PdPt6Ru (space group P4/mmm) was studied in r²SCAN+SOC, where its electronic density of states near the Fermi level (within about 0.4 eV) equals 1.278 states/eV per atom.
C15Hf16NZr4 (space group Cm) was studied in GGA-PBEsol, where its electronic density of states near the Fermi level (within about 0.4 eV) equals 0.290 states/eV per atom.
Within HSEsol+SOC, Ir3RhSn2 (space group Pmn21) is found to have an electronic density of states near the Fermi level (within about 0.4 eV) of 0.408 states/eV per atom.
Within rMS-RPBEl, C5N3Zr8 (space group R-3m) is found to have an electronic density of states near the Fermi level (within about 0.4 eV) of 0.233 states/eV per atom.
Within GGA-PBEsol, CoNi9Pt2 (space group P4/mmm) is found to have an electronic density of states near the Fermi level (within about 0.4 eV) of 1.435 states/eV per atom, a near-EF spin polarization of -57.00 % and a largest local magnetic moment (spin contribution) of 1.844 μB.
Within AM05, Al replacing Pd (Al_{Pd}) in 1T-PdTe2 (1 out of 9) is found to have an electronic density of states near the Fermi level (within about 0.4 eV) of 0.475 states/eV per atom.
Neutral Ir on the Ga site (Ir_{Ga}) (site 1 of 2) in Ga2Ir4MgSc (space group P4/mmm) (32 atoms per supercell) was studied in GGA-PBEsol, where its electronic density of states near the Fermi level (within about 0.4 eV) equals 0.381 states/eV per atom.
Within r²SCAN, Pt replacing Nb (Pt_{Nb}) in C15 Cr2Nb (1 out of 8) is found to have an electronic density of states near the Fermi level (within about 0.4 eV) of 0.965 states/eV per atom.
Bi replacing Si (Bi_{Si}) (5-fold site) in BaPdSi3 (space group I4mm) (1 out of 15) was studied in r²SCAN, where its electronic density of states near the Fermi level (within about 0.4 eV) equals 0.320 states/eV per atom.
Pb replacing Al (Pb_{Al}) (3-fold site) in Al5SnSr5 (space group P-6m2) (1 out of 20) was studied in GGA-PBEsol, where its electronic density of states near the Fermi level (within about 0.4 eV) equals 0.386 states/eV per atom.
Within r²SCAN+SOC, Ir2Sc3Zn (space group P4/mmm) is found to have an electronic density of states near the Fermi level (within about 0.4 eV) of 0.392 states/eV per atom.
Sb substituting for Sn in SrMg2SnSi (space group I4mm) (1 in 5) was studied in HSE, where its electronic density of states near the Fermi level (within about 0.4 eV) equals 0.261 states/eV per atom.
Within GGA-PBEsol, Au2Ca7Pd2 (space group Imm2) is found to have an electronic density of states near the Fermi level (within about 0.4 eV) of 0.526 states/eV per atom.
Within HISS, BiSn3Te4 (space group R-3m) is found to have an electronic density of states near the Fermi level (within about 0.4 eV) of 0.433 states/eV per atom.
Within SOGGA, a neutral Cu vacancy (V_{Cu}) in CaCu2Sr2 (space group P4/mbm) (30 atoms per supercell) is found to have an electronic density of states near the Fermi level (within about 0.4 eV) of 0.685 states/eV per atom.
Within r²SCAN, Br substituting for Se (site 1 of 4) in 6R-TaSe2 (space group R3m) (1 in 16) is found to have an electronic density of states near the Fermi level (within about 0.4 eV) of 0.573 states/eV per atom.
SbSiTe3 (space group Cm) was studied in rev-vdW-DF2, where its electronic density of states near the Fermi level (within about 0.4 eV) equals 0.440 states/eV per atom.
Within r²SCAN, Ta replacing vanadium (Ta_{V}) (next to 8 Mo and 6 V) in MoV (space group Pmmn) (x_Ta = 12.5%) is found to have an electronic density of states near the Fermi level (within about 0.4 eV) of 0.834 states/eV per atom.
Within r²SCAN, I substituting for S (site 3 of 5) in Hf3S5Te (space group P3m1) (1 in 20) is found to have an electronic density of states near the Fermi level (within about 0.4 eV) of 0.255 states/eV per atom.
Within r²SCAN+SOC, Pt substituting for Mo (site 1 of 2) in MoN (space group P31c) (1 in 24) is found to have an electronic density of states near the Fermi level (within about 0.4 eV) of 0.357 states/eV per atom.
Within HSE, neutral Zr on the Y site (Zr_{Y}) in N6ScY2Zr3 (space group C2/m) (36 atoms per supercell) is found to have an electronic density of states near the Fermi level (within about 0.4 eV) of 0.195 states/eV per atom.
Within rVV10, N replacing S (N_{S}) (site 2 of 3) in S3SeSnTa (space group P3m1) (1 out of 12) is found to have an electronic density of states near the Fermi level (within about 0.4 eV) of 0.426 states/eV per atom.
Ru replacing Y (Ru_{Y}) in B6Y (space group Pm-3m) (1 out of 8) was studied in HISS (remark: doubtful), where its electronic density of states near the Fermi level (within about 0.4 eV) equals 0.079 states/eV per atom.
Hg replacing Zn (Hg_{Zn}) (site 2 of 2) in La4Si5Zn3 (space group P-6m2) (1 out of 9) was studied in GGA-PBEsol, where its electronic density of states near the Fermi level (within about 0.4 eV) equals 0.472 states/eV per atom.